DFT results

| Formula | Symmetry | System | Functional | Remark | Result |
|---|---|---|---|---|---|
| non-crystalline InGaZnO₄ | - | O atom (bonded to 2 In and 1 Ga; 3.94 Å from the defect) at an O vacancy (charge 0; the missing O was bonded to 2 In and 1 Zn; nearest metals In at 1.8 Å, In at 1.8 Å, Zn at 2.9 Å, Zn at 3.4 Å and Ga at 3.6 Å) | LAK on r2SCAN geometries | such values missed their lab check; a learned potential made the glass | quadrupole coupling C_Q of ¹⁷O 4.94 MHz |
| C | Fd-3m | Al migration by the interstitial mechanism, path: the lowest for long-range travel, charge +1 | DD-r2SCAN | the same calculation in r2SCAN missed its lab check | migration volume (positive if pressure raises the barrier) 1.2 Å³; slope of the migration barrier with tensile biaxial strain in the (001) plane (minimum over orientations) -107 meV/%; slope of the migration barrier with tensile biaxial strain in the (001) plane (maximum over orientations) -43 meV/%; slope of the migration barrier with tensile strain under uniaxial stress along [110] (minimum over orientations) -374 meV/%; slope of the migration barrier with tensile strain under uniaxial stress along [110] (maximum over orientations) 267 meV/% |
| half-monolayer (2×1) phase of O in triply coordinated sites on Mo(110) | - | N atom (in C2H6N; bonded to 2 C, and to 2 Mo of the surface) of the adsorbed product of the step SiMe3(NMe2) → SiMe3* + NMe2*, adsorbed at an areal density of 0.89/nm² | r2SCAN+rVV10 | the product may have lower forms | shortest bond length N-C 1.46 Å; longest bond length N-C 1.47 Å; shortest bond length N-Mo (to the surface) 2.16 Å; longest bond length N-Mo (to the surface) 2.21 Å; height above the adsorbate-free surface's top heavy atom 0.7 Å |
| hydrolytic scission of the Si–N linkage of Si(NH₂)₃-NHSiH₃, a molecular model of silicon nitride, facilitated by 1,2-diaminoethane in aqueous medium | - | extra explicit waters: 3, etchant: 1 M, mechanism: associative | ωB97M-V/C-PCM//B3LYP-D4 | this method missed its lab check; in ωB97M-V/SMD it lies below a neighboring minimum, so is no barrier from that side | Gibbs energy of the fifth transition state relative to the separated reactants (H transfer, 25 °C) 60.4 kJ/mol |
| gas-phase reaction ReCp(CO)2(PEt3) → ReCp(CO)2 + PEt3 | - | - | ωB97M-V//PBE0-D3(BJ) | not checked against measurements | bond dissociation enthalpy at 298 K 300.5 kJ/mol; Gibbs energy of reaction at 298 K and 1 bar 240 kJ/mol; Gibbs energy of reaction at 500 K and 1 bar 198 kJ/mol; Gibbs energy of reaction at 700 K and 1 bar 155 kJ/mol |
| removal of one chlorine atom from an isolated MoClI molecule to leave MoI | - | - | CCSD(T)//ωB97X-D3(BJ) | not checked against measurements | bond dissociation energy at 0 K 3.82 eV |
| CH2C(CH)OH adsorbed on Ru(10-15) | - | - | rev-vdW-DF2 | - | shortest bond from adsorbate C to surface Ru 2.06 Å; shortest bond from adsorbate O to surface Ru 2.39 Å; longest C-H bond length within the adsorbate 1.14 Å; longest C-C bond length within the adsorbate 1.44 Å; C-O bond length within the adsorbate 1.40 Å; O-H bond length within the adsorbate 1.01 Å |
| hafnium zirconate | P2₁, #4 | Naᵢ center, ordered alloy | HSE06 | - | distance from the Na atom to its nearest neighbour, O (charge +1) 2.00 Å; distance from the Na atom to its nearest neighbour, O (charge 0) 2.02 Å |
| Si₂O≡Si• centre near the interface of SiO₂ on Si₀.₇₅Ge₀.₂₅(001) pseudomorphically strained to Si | - | 0.7 Å into the Si0.75Ge0.25 from interface 2, total charge 0, reaction: Si-H + H′2 → Si-H′ + HH′ | r2SCAN | one path at one site in one model; the products have a lower arrangement; the same calculation in HSE06 missed its lab check | reverse barrier 1.34 eV; reaction energy (final less initial state) 0.14 eV |
| CsCl-type RuAl Σ75 (3 4̄ 0)/(2 1̄1 10) asymmetric grain boundary (θ = 52.2°) with C solute atoms | - | lowest arrangement found, 3.0 solute atoms per nm² | PBEsol + Landauer transport | the same calculation in r2SCAN missed its lab check on pure metals' clean boundaries; the solute changed the boundary's structure | specific resistance added to the clean boundary's 0.57 fΩ m²; specific resistance 1.85 fΩ m²; mean electron reflection probability (incident from the (3 -4 0) grain) 71.5 %; mean electron reflection probability (incident from the (2 -11 10) grain) 71.6 %; Landauer conductance per area 0.3878 ×10¹⁵ S/m² |
| (101) face of alpha-cristobalite SiO₂ carrying 4.9 hydroxyls per square nanometre as single silanols | - | surface O atom (bonded to Si, and to Sn of the adsorbate; 0.4 Å below the adsorbate-free surface's top heavy atom) beside the adsorbed product of the step Sn-O-H* + HfCl4 → Sn-O-HfCl3* + HCl (earlier: SnCl4 binds at O-H and loses Cl as HCl, then H2O replaces the grafted group's Cl with OH, releasing HCl (three times)), adsorbed at an areal density of 0.61/nm² | PBEsol ΔSCF on r2SCAN+rVV10 geometries | its lab check passed, but had no case like this; the product may have lower forms | core-level O 1s binding energy (from the vacuum level of the adsorbate-free surface, calibrated to one measured line) 537.48 eV; core-level O 1s binding-energy shift (relative to the substrate's own line) -0.47 eV |
| the gas-phase dissociative electron attachment e⁻ + Ga(EtCp) → Ga⁻ + EtCp | - | - | B2GP-PLYP-D3(BJ)//ωB97X-D3(BJ) | not checked against measurements; an atom's spin-orbit lowering may be too small | thermochemical threshold energy at 0 K 3.49 eV |
| N dangling bond (backed by two Si) near the interface of Si₃N₄ on Si(001) | - | 0.5 Å into the amorphous Si3N4 from interface 2, total charge 0, reaction: N• + H2 → N-H + H | LC-ωPBE + transition-state theory with a kT/h prefactor | one path at one site in one model; the released atom ends up bonded, not free; a carrier stays in the bands, so the reacting atoms have another charge; not checked against measurements | log10 of the zero-point-corrected forward rate per second (at 125 °C) 9.5; log10 of the zero-point-corrected forward rate per second (at 400 °C) 11.1; log10 of the zero-point-corrected reverse rate per second (at 125 °C) -8.6; log10 of the zero-point-corrected reverse rate per second (at 400 °C) 0.4 |
| non-crystalline In₂O₃ | - | O atom (bonded to 3 In at 2.10 to 2.13 Å), no defects, quench #1 | r2SCAN with semicore states | such values missed their lab check; a learned potential made the glass | quadrupole coupling C_Q of ¹⁷O 4.28 MHz |
| gas-phase dissociative ionization e⁻ + Si(nBu)Cl2 → SiCl2⁺ + nBu + 2 e⁻ | - | - | CCSD(T)//ωB97X-D3(BJ) | not checked against measurements | thermochemical threshold energy at 0 K 11.54 eV |
| complex of Mo_W and a nearby H adatom in unsupported monolayer 2H-WS₂ | - | - | HSE06 | such sites, shapes and spins missed their lab check | net spin moment (charge 0) 1 μB; distance from the Mo atom to its nearest neighbour, S (charge 0) 2.38 Å; Bader charge of the Mo atom (charge 0) 1.22 e; distance from the H atom to its nearest neighbour, S (charge 0) 1.38 Å; height of the H atom above the sheet's outer atomic plane (charge 0) 1.09 Å; Bader charge of the H atom (charge 0) 0.03 e |
| bcc W(110)/F (3.5 atoms/nm²)/bcc W(110) interface | - | stacking from bottom to top, close-packed rows parallel | RPBE | the same calculation in r2SCAN missed its lab check; an idealized interface; the parted faces rebuild | work of separation (at the weakest cut) 3.82 J/m² |
| one Hf atom on free-standing monolayer h-BN with a six-atom hole (one ring) | - | where it lands, in a periodic sheet of 66 atoms | HSE06+rVV10 on r2SCAN+rVV10 geometries | - | highest filled level relative to the vacuum (on the atom's side) -5.00 eV; lowest empty level relative to the vacuum (on the atom's side) -3.23 eV |
| pristine Cu(111) | - | ordered monolayer of the carboxylic acid C3H6O2 (R-COOH → RCOO* + ½ H2, R = ethyl), 5.21 molecules per square nanometre, with 2 in the computational cell | rev-vdW-DF2 | not checked against measurements | reaction energy per molecule (from the uncoated surface and the gas, negative if favourable) -0.70 eV; reaction energy per area (from the uncoated surface and the gas, negative if favourable) -3.7 eV/nm²; work function of the uncoated surface 5.07 eV |
| α-beryllia | - | S_O center | HSE06 | a further charge may be stable | lowest stable charge -2 e |
| 2L MoSe₂ (R-type, midpoint of the AbA BcB → AbA CaC path) | - | layers pressed together at 4 GPa, registry given from bottom to top, anions as capital letters | rev-vdW-DF2 | not checked against measurements; sensitive to the choice of valence shells | energy (enthalpy) relative to AbA BcB stacking 43.53 meV per unit cell; interlayer spacing between the facing atomic planes 2.923 Å |
| gas-phase dissociative ionization e⁻ + AlCl3(py) → AlCl2(py) + Cl⁺ + 2 e⁻ | - | py: pyridine | ωB97M-V//ωB97X-D3(BJ) | not checked against measurements | thermochemical threshold energy at 0 K 18.46 eV |
| Pca2_1 HfO₂ (011) slab in vacuum (8 cation layers) | - | polar axis ∥ c, double-sided HCl adsorption at 1 per 37 Å² per face | r2SCAN+rVV10 | not checked against measurements; it may have no barrier to the lower form; only metastable | effective coordination number in cation layer 7 (counted from the polarization's positive face) 6.4; effective coordination number in cation layer 8 (counted from the polarization's positive face) 5.8 |
| electron-attachment-induced cleavage of vapor-phase SiO₂ into neutral SiO and the atomic oxygen anion | - | - | PBE0-D3(BJ)//ωB97X-D3(BJ) | not checked against measurements | thermochemical threshold energy at 0 K 2.93 eV |